Calculated properties

HSE06-D3(BJ)//r2SCAN+rVV10 predicts that the etch step (*O)Si(CH3)3 + HF(g) + H2O(g) → *OH + H2O(g) + SiF(CH3)3(g) (HF breaking the last Si-O back bond, with H2O as the proton's relay) on α-cristobalite SiO2(101) with 4.9 single silanols per nm² (1.63 nm² cell) (remark: r2SCAN+rVV10 missed its lab check on barriers) has a reaction barrier measured from the adsorbed initial state of 1.66 eV, an ETS (relative to separated reactants) of 0.29 eV and a reverse barrier from the adsorbed products of 1.48 eV.
HSE06 on r2SCAN geometries predicts that a Zn atom (bonded to 4 O; 3.53 Å from the defect) at interstitial H (charge -1; as H on metal; nearest metals In at 1.8 Å, Zn at 2.7 Å, In at 2.8 Å, Zn at 2.9 Å and Zn at 2.9 Å) in amorphous In-Zn oxide (In:Zn = 1:5) (remark: such values missed their lab check; a learned potential made the glass; usually not the lowest form at this charge; includes a lasting rearrangement of the glass) has a ⁶⁷Zn C_Q of 11.0 MHz.
ωB97M-V//ωB97X-D3(BJ) predicts that the gas-phase dissociation Co(C2Me2)(CO)2(NO)⁻ → Co(C2Me2)(CO)2⁻ + NO (C2Me2: 2-butyne) (remark: not checked against measurements; the double hybrid and the other functionals disagree; spin-contaminated) has a dissociation energy at 0 K of 0.51 eV.
r2SCAN gives undissociated screw dislocation with interstitial O at its core, in germanium (Ge) [#227] (Burgers vector 1/2⟨110⟩, line along ⟨110⟩, core structure: glide set, reconstructed with a double period, one defect per 16.1 Å of line) (remark: this method missed its lab check in Si; the clean dislocation would itself be charged) a defect–dislocation interaction energy at defect charge q = 0, with attraction counted as positive of 1.28 eV.
r2SCAN molecular dynamics predicts that the recoil ejection of SiBr from the surface of (111) face of silicon with Br at a coverage of 2.6 nm⁻² substituting for H in an original termination of one H per outermost atom (single trajectory, recoil energy 18.73 eV, whole SiBr group kicked along the outward surface normal, 3 Si–Si bonds to the surface, group's Si atom 2.25 Å below the topmost atom, 1.15 nm² cell, 0 K) has a normal kinetic energy of SiBr at 9.1 fs of 17.82 eV, a normal kinetic energy of SiBr at 18.58 fs of 15.61 eV, a normal kinetic energy of SiBr at 28.37 fs of 13.32 eV, a normal kinetic energy of SiBr at 38.53 fs of 11.91 eV, a normal kinetic energy of SiBr at 50.91 fs of 10.77 eV and a normal kinetic energy of SiBr at 62.08 fs of 9.82 eV.
r2SCAN predicts that Mg at the coincidence interface of Mo(110) with Si-terminated 3C-SiC(111) (one solute atom per 0.84 nm², matched at 6:5 surface cells, rotated by 19.5°, SiC strained by 2.3% and 0.2%) (remark: not checked against measurements; an idealized interface, with no sites tried inside the SiC; includes a transfer of charge that parted faces wouldn't have) has a free-surface segregation energy, solute on the SiC fracture surface, referenced to a substitutional site in bulk molybdenum (negative if bound) of -1.74 eV.
HSE06 predicts that K on Al's site in wurtzite AlN [P63mc] (net spin 0 μB at charge 0 and 1 μB at charge -1) (remark: the spin is unsure; may be a broken-symmetry spin state; the carrier changes its orbital on the way; from an extrapolated curve; such barriers missed their lab check, and real ones can be far lower) has a classical hole-capture energy barrier from the crossing of the configuration-coordinate curves, initial charge -1 of 0.24 eV.
CCSD(T)//ωB97X-D3(BJ) predicts that the gas-phase dissociation Ti(NMe2)2 → Ti(NMe2) + NMe2 (remark: not checked against measurements; a ground state's spin is unsure) has a D_0 of 3.80 eV.
DD-r2SCAN predicts that a Si_Hf-C_O pair in monoclinic hafnia [#14] (4-fold Hf-coordinated O site, mean distance 2.20 Å, total magnetic moment 1 μB for q = +1 and 0 μB for q = 0) (remark: it has rearranged away from the named sites; one charge is never the lowest (negative U); the host also self-traps holes; such values missed their lab check) has a PL FWHM (0 K, hole capture, initial charge 0) of 0.55 eV.
HSE06-D3(BJ) on r2SCAN+rVV10 geometries gives a bilayer of GaSe-type In2SSe (S-In-In-Se from the bottom) in AbbA CaaC stacking (stacking notation starts at the bottom, capitals mark anions) (remark: not checked against measurements) an electrostatic potential difference (vacuum above minus vacuum below) of 326.2 mV.
PBE0-D3(BJ)/SMD//B3LYP-D4 predicts that the aqueous cleavage of the Ge-O bond of Ge(OH)3-OSiH3 (a cluster model of SiGe's oxide) by HF2⁻ (2 further explicit waters, etchant at 1 mol/L, associative path) (remark: this method missed its lab check; the change with temperature is unreliable) has a log10 k (Eyring, per bond, k in s⁻¹, 80 °C, 1 M etchant) of 5.5.
r2SCAN gives a Ga atom (bonded to 4 O; 2.82 Å from the defect) at an O vacancy holding one H (charge +1; as H on metal; the missing O was bonded to 1 In, 2 Ga and 1 Zn; nearest metals Ga at 1.8 Å, In at 2.3 Å, Ga at 2.8 Å, Zn at 2.9 Å and Zn at 3.2 Å) in amorphous multicomponent oxide with In, Ga and Zn cations in a mole ratio of 1:4:1 (remark: such values missed their lab check; a learned potential made the glass) a C_Q(⁷¹Ga) of 16.4 MHz and a η (EFG) of 0.65.
r2SCAN predicts that Sb-doped ZnTe (F-43m, 6.25% of Te sites substituted, 1.1×10²¹ cm⁻³) (neutral dopants in a periodic supercell, lattice constants fixed at the undoped r2SCAN+rVV10 values, without SOC) (remark: the same calculation in HSE06 missed its lab check) has an optical band gap widening of 0.293 eV.
HSE06 on r2SCAN geometries predicts that an O atom (bonded to 1 In, 1 Ga and 2 Zn at 1.94 to 2.14 Å) in amorphous multicomponent oxide with In, Ga and Zn cations in a mole ratio of 2:1:3 (quenched, defect-free, sample ID 6) (remark: such values missed their lab check; a learned potential made the glass; the sign means little, as η is near 1) has an electric quadrupole coupling constant C_Q of the O-17 nucleus of 4.13 MHz.
RPBE on rescaled rev-vdW-DF2 geometries gives Sc in place of one Si atom 2.8 Å below the Si/Ti-terminated C54-TiSi2(131) surface (axes a < b < c) (remark: the same calculation in rev-vdW-DF2 missed its lab check on pure metals) a ΔE_sub (Sc from Sc(s), Si to Si(s)) of 0.97 eV and an E_seg (vs. equivalent site 4.6 Å deep, negative when this site is preferred) of -0.12 eV.
r2SCAN+rVV10 gives a substrate-free Hf0.5Zr0.5O2 film with a thickness of 8 cation layers, cut parallel to the (101) plane of the polar Pca21 crystal (P ∥ c, alternating Hf/Zr planes, 3 NH3(ads)/37 Å² on each face) (remark: not checked against measurements; it may have no barrier to the lower form; only metastable) an interlayer relaxation between cation layers 1 and 2 relative to the bulk (numbered from the positive polar surface) of -16.3 %, an interlayer relaxation between cation layers 2 and 3 relative to the bulk (numbered from the positive polar surface) of 6.3 %, an interlayer relaxation between cation layers 3 and 4 relative to the bulk (numbered from the positive polar surface) of -1.1 %, an interlayer relaxation between cation layers 4 and 5 relative to the bulk (numbered from the positive polar surface) of 1.0 %, an interlayer relaxation between cation layers 5 and 6 relative to the bulk (numbered from the positive polar surface) of 1.9 % and an interlayer relaxation between cation layers 6 and 7 relative to the bulk (numbered from the positive polar surface) of 4.5 %.
optB86b-vdW on r2SCAN geometries predicts that Re on Pt's site in PtAl2 [Fm-3m] (remark: not checked against measurements) has a Re impurity formation energy, referenced to bulk Re and bulk Pt of 3.41 eV.
HSE06 gives N on Ge's site near the interface of pseudomorphic Si0.5Ge0.5 on Si(001) (3.1 Å from interface 1 on the Si0.5Ge0.5 side) (remark: one site in one model; this method missed its lab check) a (+1/0) charge transition level above the VBM of Si0.5Ge0.5 of 0.01 eV and a (0/-1) charge transition level above the VBM of Si0.5Ge0.5 of 0.32 eV.
collision-limit rate theory on ωB97M-V//ωB97X-D3(BJ) predicts that the gas-phase protolysis Co(acac)2 + CH3CH(CH3)OH → Co(CH3CH(CH3)O)(acac) + Hacac (Hacac: acetylacetone (enol), acac: acetylacetonate) (remark: this method missed its lab check on rates; no saddle was found, and the real rate may be far lower) has a common logarithm of an upper bound on the second-order rate coefficient in cm³ molecule⁻¹ s⁻¹ at 100 °C in the infinite-pressure limit of -24.4, a common logarithm of an upper bound on the second-order rate coefficient in cm³ molecule⁻¹ s⁻¹ at 200 °C in the infinite-pressure limit of -20.9, a common logarithm of an upper bound on the second-order rate coefficient in cm³ molecule⁻¹ s⁻¹ at 300 °C in the infinite-pressure limit of -18.7 and a common logarithm of an upper bound on the second-order rate coefficient in cm³ molecule⁻¹ s⁻¹ at 400 °C in the infinite-pressure limit of -17.1.
r2SCAN ΔSCF on r2SCAN+rVV10 geometries gives a surface Ga atom (bonded to 3 O, and to C of the adsorbate; 0.2 Å below the adsorbate-free surface's top heavy atom) beside reacted hexafluorobutadiene (split into F (on Ga) and C4F5 (on Ga and O)) on bare β-Ga2O3 (010) surface (surface coverage 0.73 nm⁻²) (remark: its lab check passed, but had no case like this; the surface is metastable, as it has a lower form; other products may be lower) a Ga 2p3/2 chemical shift referenced to the substrate's own Ga 2p3/2 line of -0.33 eV, a Ga 2p3/2 XPS shift due to initial-state effects, measured from the substrate's own peak of -0.11 eV and a core-hole screening contribution to the Ga 2p3/2 BE shift relative to the substrate signal of -0.22 eV.
r2SCAN predicts that V_O near the GeO2/Ge(001) interface (a-GeO2, 0.4 Å from interface 1, 2-Ge-bonded site, EF at Ge VBM, chemical potential from the O2 molecule) (remark: one site in one model; not converged with the cell's size; not checked against measurements) has a formation energy, charge state +2 of 4.39 eV.
r2SCAN ΔSCF on r2SCAN+rVV10 geometries gives an F atom (in C4F5; bonded to C; F-C 1.40 Å) of reacted hexafluorobutadiene (split into C4F5 (on Ni and Si) and F (on Si)) on bare NiSi(010), in the setting Pnma, whose b is the shortest axis (coverage 0.89 per nm²) (remark: not checked against measurements; the thin slab distorts; the surface is metastable, as it has a lower form; other products may be lower) a ΔEB(F 1s) + Φ(adsorbate-free surface), relative to gaseous C4F6 F bonded to C at 1.35 Å of -4.02 eV, an initial-state part of the F 1s shift (relative to F bonded to C in gaseous C4F6, F-C 1.35 Å, after adding the adsorbate-free surface's work function) of -1.46 eV and a final-state (screening) part of the F 1s shift (relative to F bonded to C in gaseous C4F6, F-C 1.35 Å, after adding the adsorbate-free surface's work function) of -2.56 eV.
r2SCAN + Landauer transport gives Cu at the Σ19 (331)[1-10] symmetric tilt grain boundary in fcc Al (interstitial, 5.75 solute atoms per nm²) (remark: this method missed its lab check on pure metals' clean boundaries; may not be converged) a segregation-induced change in GB specific resistance of 0.088 fΩ m², a specific resistance of 0.461 fΩ m², an average electron reflection coefficient of 38.7 % and a Landauer conductance per unit area of 0.8401 ×10¹⁵ S/m².
HSE06 gives Cl on O's site next to N on O's site in monoclinic ZrO2 [P21/c] (charge -1, spin 1/2, on the O site with 4 Zr at a mean 2.21 Å and the O site with 3 Zr at a mean 2.09 Å, about C1 symmetry, nucleus: Zr with 7 O at 2.06 to 2.28 Å, 3.11 Å from the atom with the most spin) (remark: hardly checked against measurements for such a metal; much of the isotropic part may be the PAW potential's error; the isotropic part is numerically unsure by about 3 MHz; the orbital term is left out, and may be large; the isotropic part lacks core polarization) an isotropic component of the ⁹¹Zr hyperfine tensor of 32.1 MHz.